formula; space group; system; functional; remark; result; experiment
isolated neutral Ni–La diatomic system; -; lowest electronic state found, relative to the separate atoms; scalar-relativistic Hartree-Fock; not checked against measurements; "energy relative to the separated atoms at R = 0.7 Å 711.5 eV; energy relative to the separated atoms at R = 0.8 Å 420.5 eV; energy relative to the separated atoms at R = 0.9 Å 248.9 eV; energy relative to the separated atoms at R = 1 Å 149.3 eV; energy relative to the separated atoms at R = 1.1 Å 91.81 eV; energy relative to the separated atoms at R = 1.2 Å 57.82 eV"; -
gaseous HfCl2(OiPr)⁻; -; singlet, anion of: dichloro(isopropoxo)hafnium; ωB97X-D3(BJ); -; "center-to-ligand Hf-Cl separation 2.407 Å; d(Hf–O) 1.921 Å; angle between two Hf–Cl bonds 129 deg; smallest angle between Hf–Cl and Hf–O bonds at the same Hf atom 115 deg; maximum Cl-Hf-O angle 116 deg"; -
gas-phase dissociation Nb(vinyl)Cl4 → NbCl4 + C2H3; -; -; r2SCAN-D4//ωB97X-D3(BJ); not checked against measurements; bond dissociation energy D_0 2.00 eV; -
reaction Ru(Me-amd)* + H* → Ru* + HMe-amd* on Ru(10-11); -; HMe-amd: N,N'-dimethylacetamidine, Me-amd: N,N'-dimethylacetamidinate; harmonic transition-state theory on rev-vdW-DF2; "this method missed its lab check on barriers; the saddle is only one stage's, and another may be higher; DFT didn't follow the whole path"; "log10 of the forward rate constant in s⁻¹ at 200 °C, per site at unit coverages -4.1; log10 of the forward rate constant in s⁻¹ at 300 °C, per site at unit coverages -1.1; log10 of the forward rate constant in s⁻¹ at 400 °C, per site at unit coverages 1.1; log10(k_rev/s⁻¹) at 300 °C, per site at unit coverages 1.6"; -
isolated Mo adatom on Cu(100) with 25% Si in the top layer; -; -; r2SCAN+rVV10; "this method missed its lab check on metal adatoms; functionals disagree on its spin; the added element's arrangement is assumed; one such structure, met by chance"; adsorption energy of the atom from vacuum, after it has incorporated into or reconstructed the surface -3.716 eV; -
Al–Gd co-doped polar o-phase HfO₂ (Pca2_1) with Al on 3.12% and Gd on 3.12% of cation sites, compensated by vacancies on 1.56% of O sites; -; stress-free, one quasi-random Hf30AlGdO63 cell, uniform polarization reversal with oxygen crossing the cation planes, through Pbcm; r2SCAN+rVV10; -; "mean anion displacement relative to the cations 0.735 Å; effective charge per anion over the polarisation reversal path -2.02 e"; -
the reaction Al(CH3)2ClI* + TaI4* → Ta(CH3)I4* + Al(CH3)ClI* on Al-terminated Al3Ta(110); -; -; rev-vdW-DF2; "this method missed its lab check; only an estimate, as no saddle converged"; E_TS − E_IS, with the reactants adsorbed separately as the initial state 1.84 eV; -
amorphous InGaZnO4 (cooled at 3 K/ps); -; "O atom (bonded to 1 In, 1 Ga and 1 Zn; 2.45 Å from the defect) at interstitial H (charge -1; as H on metal; nearest metals Ga at 1.6 Å, Zn at 1.8 Å, Zn at 2.5 Å, Ga at 2.6 Å and Zn at 2.7 Å)"; r2SCAN; "not checked against measurements; a learned potential made the glass; usually not the lowest form at this charge; without the cell's charged background, about 0.2 eV higher per unit of positive charge; with the core hole its sign may differ"; "initial-state O 1s core-level shift (CLS) from the mean O binding energy in the defect-free film -0.35 eV; change in the atom's initial-state O 1s binding energy on introducing the defect -0.28 eV"; -
gas-phase reaction WOCl2 → WCl2 + O; -; -; a collision-limit estimate on CCSD(T)//PBE0-D3(BJ) with Lindemann falloff; "not checked against measurements; a ground state's spin is unsure"; log10 of the upper limit to the rate constant in s⁻¹ at 300 °C in 100 Pa of N₂ -52.5; -
CHNH adsorbed on Mo/Si-terminated tetragonal MoSi2(110); -; -; rev-vdW-DF2; -; internal N-H bond length of the adsorbate 1.02 Å; -
C in an interstitial position at the (211) twin GB of C11b WSi₂; -; one solute atom per 0.85 nm²; r2SCAN; not checked against measurements; "Rice-Wang embrittlement energy per solute atom, signed negative for embrittlers and positive for cohesion enhancers, solute not redistributed after cleavage -0.70 eV; W_sep(segregated) − W_sep(clean), as-cleaved solute position -0.13 J/m^2; free-surface segregation energy of an interstitial solute in bulk WSi₂, solute at its post-cleavage position without relocation (negative if favourable) -3.59 eV"; -
4H-SiC; P63mc; As on C's site, on the 2b site with 4 Si neighbours at a mean 1.88 Å; HSE06; "a less sure level; may be too deep; the host's gap may be too narrow; this method missed its lab check"; "transition level ε(+/0) measured from the VBM 2.96 eV; transition level ε(+/0) measured down from the CBM 0.18 eV"; SiC (4H, P63mc): defect level below the conduction band = 127 meV (for As, donor, cubic site)
hexagonal rhodium boride (Rh₅B₄); P6₃/mmc; -; optB88-vdW//rev-vdW-DF2; "not checked against measurements; has imaginary modes"; formation enthalpy at 298 K including harmonic vibrational contributions -0.348 eV/atom; -
the gas-phase reaction ZnCl2(PH3) → ZnCl2 + PH3; -; -; a collision-limit estimate on r2SCAN-D4//PBE0-D3(BJ); not checked against measurements; "upper bound on log10(k∞/s⁻¹) at 200 °C 10.5; upper bound on log10(k∞/s⁻¹) at 300 °C 11.4; upper bound on log10(k∞/s⁻¹) at 400 °C 12.0"; -
aqueous Si-Si cleavage reaction between HCl and the Si(SiH₃)F₂-SiH₃ cluster model of silicon; -; 3 further explicit waters, etchant at 1 mol/L, its parts already together, an alternative to the lowest path found, associative path; PBE0-D3(BJ)/SMD//B3LYP-D4; "this method missed its lab check; rough, as a constrained structure stands in for a saddle"; activation free energy at 25 °C (largest rise from the reactants or any earlier minimum) 124.8 kJ/mol; -
amorphous oxide of In and Zn in the atomic ratio 1:5; -; "O atom (bonded to 1 In and 2 Zn; to 1 In and 3 Zn without the defect; 2.16 Å from the defect) at an O vacancy (charge +2; the missing O was bonded to 4 Zn; nearest metals Zn at 1.9 Å, Zn at 2.3 Å, Zn at 2.3 Å, Zn at 2.6 Å and Zn at 3.1 Å)"; r2SCAN; "such values missed their lab check; a learned potential made the glass"; "nuclear quadrupole coupling constant C_Q of ¹⁷O 3.55 MHz; electric field gradient asymmetry parameter 0.06"; -
aqueous half-reaction [Cu(CH3S)(H2O)4]⁺ + e⁻ ⇌ [Cu(CH3S)(H2O)2] + 2 H2O; -; ligand, in any protonation state: methanethiolate; LC-ωPBE-D3(BJ)/SMD//B3LYP-D4 with no outer waters and a literature proton hydration energy; "the same calculation in ωB97M-V/SMD missed its lab check; the method's mean absolute error on like measurements is 0.44 V"; E° vs SHE 0.68 V; -
tricarbonyl(1,3-cyclohexadiene)ruthenium adsorbed on Si(100)-(2×1), with one Cl on each dimer atom; -; coverage 0.85 per nm², intact; r2SCAN+rVV10; -; "adsorbate net charge from Bader analysis 0.01 e; vacuum level shift ΔE_vac due to adsorption 0.00 eV"; -
the reaction TaI* + H* → Ta* + HI* on Si-terminated TaSi2(10-12); -; -; RPBE//rev-vdW-DF2; -; E_TS − E_IS, with the reactants adsorbed separately as the initial state 2.62 eV; -
beta-gallium oxide; C2/m; chromium-on-gallium substitution (Cr_Ga), charge 0, spin 3/2, on the Ga site with 6 O at a mean 2.00 Å, about Cs symmetry, nucleus: Ga with 4 O at 1.83 to 1.87 Å, 3.34 Å from the atom with the most spin, mean of 2 alike; HSE06; the isotropic part lacks core polarization; "⁶⁹Ga isotropic hyperfine coupling 7.61 MHz; ⁶⁹Ga anisotropic hyperfine parameter b (A∥ = a + 2b) 0.79 MHz"; -
dried amorphous SiO2, with strained, exposed Si and 1.4 free OH per nm²; -; "Hf atom (in Br3Hf; bonded to 3 Br, and to 2 O of the surface) of reacted HfBr4 (split into Br3Hf (on O and Si) and Br (on Si)), coverage 0.69 per nm²"; HSE06 ΔSCF on r2SCAN+rVV10 geometries; "its lab check passed, but had no case like this; one small patch, and a learned potential made the glass; the surface is metastable, as it has a lower form; its calibration, in a metal, may not carry over; other products may be lower; less sure for a transition metal in a compound"; Hf 4f7/2 binding energy (referenced to the vacuum level of the adsorbate-free surface, calibrated to one measured line) 22.82 eV; -
electron-induced dipolar dissociation of gaseous GaCl₃(PH₃) into Cl⁻ and GaCl₂(PH₃)⁺; -; -; ωB97M-V//ωB97X-D3(BJ); not checked against measurements; thermochemical threshold at 0 K 7.47 eV; -
elementary step Ta(NH)I₂(ad) → TaI₂(ad) + NH(ad) on ε-TaN(101̄1) terminated by N atoms; -; -; harmonic transition-state theory on RPBE//rev-vdW-DF2; the saddle has no imaginary mode on a rigid slab; "log10 of the forward rate coefficient in s⁻¹ at 200 °C 0.8; log10 of the forward rate coefficient in s⁻¹ at 300 °C 2.8; log10 of the forward rate coefficient in s⁻¹ at 400 °C 4.3; log10(k_rev/s⁻¹) at 300 °C, per site at unit coverages 8.0"; -
amorphous 2:1:1 indium-gallium-zinc oxide; -; "In atom (bonded to 5 O; 2.03 Å from the defect) at an O vacancy (charge +2; the missing O was bonded to 1 In, 1 Ga and 2 Zn; nearest metals Zn at 1.9 Å, Ga at 2.0 Å, In at 2.0 Å, Zn at 2.7 Å and Zn at 3.7 Å)"; r2SCAN; "not checked against measurements; a learned potential made the glass; includes a lasting rearrangement of the glass; without the cell's charged background, about 0.2 eV higher per unit of positive charge; with the core hole its sign may differ"; "initial-state In 1s core-level shift (CLS) from the mean In binding energy in the defect-free film 0.13 eV; change in the atom's initial-state In 1s binding energy on introducing the defect 0.39 eV"; -
Cl-terminated m-HfO₂(1̄11) (9.2 Cl nm⁻²); -; reaction Hf(CH3)4* → Hf vacancy + Hf(CH3)4(g) at a top Hf atom (originally bonded to 4 O and 3 Cl), 1.31 nm² cell; ωB97M-V//r2SCAN+rVV10; "not checked against measurements; includes the strain of a crowded layer; may include a rearrangement of the surface"; energy cost of releasing the etch product from the surface into the gas phase 1.70 eV; -
strontium- and germanium-codoped wurtzite GaN, with 8.33% and 8.33% of cation sites occupied, respectively; -; stress-free, one quasi-random Ga40Sr4Ge4N48 cell, single domain; PBEsol; the same calculation in r2SCAN+rVV10 missed its lab check; "d33 piezoelectric coefficient 3.9 pm/V; d31 piezoelectric coefficient -1.6 pm/V; d15 piezoelectric coefficient -4.4 pm/V; effective piezoelectric coefficient d33,f of a clamped film along c 2.95 pm/V"; -
tetragonal (P42/nmc) ZrO2 with Ga on 12.5% of the cation sites and compensating vacancies on 3.12% of the O sites; -; clamped to the polar phase's (001) plane at 0% biaxial strain, in its own lowest orientation, one quasi-random Zr28Ga4O62 cell; r2SCAN; "the same calculation in r2SCAN+rVV10 missed its lab check; the tetragonal cell is distorted, and is tetragonal only on average"; "orientationally averaged static dielectric constant, clamped cell 30.5; strain-clamped static relative permittivity normal to the film, fourfold axis perpendicular to the film normal 35.5; minimum principal static dielectric constant (clamped, constant strain) 21.8; middle principal static relative permittivity at fixed strain 32.9; highest principal static k value at fixed strain 36.7"; -
CH₃_ad → CH₂_ad + H_ad on Mo(110) with a pre-existing CH₃ adlayer of density 7.1 nm⁻²; -; 1.12 nm² cell; optB88-vdW//rev-vdW-DF2; "not checked against measurements; the layer rearranges into a higher form than its reference, and a lower one may exist"; surface reaction energy ΔE, each adsorbate in its own cell -0.27 eV; -
orthorhombic rhodium silicide; Pnma; stoichiometric crystal; PBEsol + transition-state theory with r2SCAN vibrations; "the same calculation in r2SCAN missed its lab check on diffusion in compounds; a lower path may exist"; "local Arrhenius slope −k_B ∂ln D/∂(1/T) at 300 °C for net-transport, non-tracer D of whole formula units along a 5.06 eV; log10 of the mass-transport (not tracer) diffusion coefficient of whole formula units in cm²/s at 100 °C along the a axis -65.4; log10 of the mass-transport (not tracer) diffusion coefficient of whole formula units in cm²/s at 300 °C along the a axis -41.9; log10 of the mass-transport (not tracer) diffusion coefficient of whole formula units in cm²/s at 400 °C along the a axis -35.3"; -
bare RuAl(110); -; "surface Al atom (bonded to 6 Ru and 2 Al, and to N and Si of the adsorbate; 0.2 Å above the adsorbate-free surface's top heavy atom) beside reacted SiH2(NMe2)2 (split into C4H12N2Si (on Al and Ru) and 2 × H (on Ru)), coverage 1.00 per nm²"; PBEsol ΔSCF on r2SCAN+rVV10 geometries; "its lab check passed, but had no case like this; other products may be lower"; aluminum 2p3/2 core-electron binding energy shift (ΔCEBE) from the same level in the substrate 0.62 eV; -
ZrB2; P6/mmm; Cu migration by the vacancy mechanism, on Zr's site, paired with a vacancy of Zr; r2SCAN; "not checked against measurements; an upper bound; activation energies built on it missed their lab check"; "migration energy in the (001) plane 4.10 eV; energy of the highest solute–vacancy exchange transition state above the lowest-energy solute–vacancy pair 0.15 eV"; -
monoclinic Ni-Bi compound NiBi₂; C2/m; r2SCAN structure, axes b < c < a; r2SCAN with spin–orbit coupling + Boltzmann transport with a constant mean free path; "the same calculation in r2SCAN missed its lab check; the mean Hall coefficient's sign depends on the scattering that is assumed"; low-field ordinary Hall constant at 295 K, averaged over field directions (positive if hole-like) -3.89 ×10⁻¹⁰ m³/C; -